First-principles data

Calculations on an O atom (bonded to 4 Zn; 3.48 Å from the defect) at interstitial H (charge -1; as a hydroxyl; nearest metals Zn at 2.4 Å, Zn at 2.5 Å, Zn at 2.7 Å, Zn at 2.8 Å and Zn at 2.8 Å) in amorphous ternary oxide containing indium and zinc in a mole ratio of 1 to 5 with r²SCAN (remark: not checked against measurements; a learned potential made the glass; it may ionize in a larger cell; metals trap two of the electrons, and in HSE06 such forms are almost never as stable as charge +1; without the cell's charged background, about 0.2 eV higher per unit of positive charge; with the core hole its sign may differ) yield an initial-state contribution to the O 1s binding energy shift from the average over O atoms in the defect-free film of 0.02 eV and an initial-state O 1s core-level shift (CLS) from the same atom's binding energy in the pristine structure of -0.01 eV.
Calculations on Cu on Ge's site in rutile GeO2 (P42/mnm) (net spin 2 μB at charge -1 and 1 μB at charge -2) with HISS + one-dimensional multiphonon theory with HSE06 coupling (remark: from an extrapolated curve; such values missed their lab check badly, and real capture can be far faster) yield an electron trapping cross-section at 300 K, direct multiphonon mechanism, trap charge -1 before capture of 1.1e-20 cm².
With harmonic transition-state theory on r2SCAN+rVV10//rev-vdW-DF2, we obtain for the reaction SiHCl3* → SiHCl2* + Cl* on Si-terminated NiSi2(111) precovered with 7.8 CO per nm² (1.15 nm² cell) (remark: the same calculation in rev-vdW-DF2 missed its lab check on clean surfaces' barriers; the surface itself rearranges; the layer rearranges into a lower form than its reference; the layer has a lower arrangement that the search missed; counts from the reactant's rearranged layer; the top may be too high, as its layer is in a higher form than the reactant's; the layer is metastable; the barrier may be too low, as DFT didn't follow the whole path) a log10 of the forward rate constant in s⁻¹ at 200 °C of -8.7, a log10 of the forward rate constant in s⁻¹ at 300 °C of -4.9 and a log10 of the forward rate constant in s⁻¹ at 400 °C of -2.2.
Calculations on an N atom (bonded to 2 C and Si; N-C 1.48 Å, N-Si 1.77 Å) of intact adsorbed SiH2(NEt2)2 on Ru(0001), with a full layer of H in fcc hollows (coverage 0.63 per nm²) with PBEsol ΔSCF on r2SCAN+rVV10 geometries (remark: its lab check passed, but had no case like this; at best metastable, as a reacted form is lower) yield a BE(N 1s) relative to the Fermi edge with single-line experimental calibration of 398.30 eV.